Calculated properties

Formula & Symmetry & Method & Remark & Result \\
\hline
TaN & P-6m2 & PBEsol + non-self-consistent spin-orbit coupling on rescaled r2SCAN geometries & not checked against measurements & ballistic conductance per cross-sectional area of the bulk crystal for [0001] transport at 300 K 0.0149 ×10¹⁵ S/m² \\
W & Im-3m & PBEsol on rescaled r2SCAN geometries & not checked against measurements & ballistic conductance per cross-sectional area of the bulk crystal for [1-21] transport at 300 K 0.944 ×10¹⁵ S/m² \\
CoSi$_2$ & Fm-3m & RPBE on rescaled r2SCAN geometries & not checked against measurements & ballistic conductance per cross-sectional area of the bulk crystal for [1-10] transport at 300 K 0.783 ×10¹⁵ S/m² \\
Mo2N & I41/amd & RPBE on rescaled r2SCAN geometries & not checked against measurements & ballistic conductance per cross-sectional area of the bulk crystal for [100] transport at 300 K 0.923 ×10¹⁵ S/m² \\
VSi2 & P6222 & r2SCAN & not checked against measurements & ballistic conductance per cross-sectional area of the bulk crystal for [1-210] transport at 300 K 0.408 ×10¹⁵ S/m² \\
RuSi & Pm-3m & r2SCAN & not checked against measurements & ballistic conductance per cross-sectional area of the bulk crystal for [10-1] transport at 300 K 0.431 ×10¹⁵ S/m² \\
IrSi & Pnma & r2SCAN & not checked against measurements & ballistic conductance per cross-sectional area of the bulk crystal for [010] transport at 300 K 0.681 ×10¹⁵ S/m² \\
RhAl & Pm-3m & PBEsol + non-self-consistent spin-orbit coupling on rescaled r2SCAN geometries & not checked against measurements & ballistic conductance per cross-sectional area of the bulk crystal for [100] transport at 300 K 0.478 ×10¹⁵ S/m² \\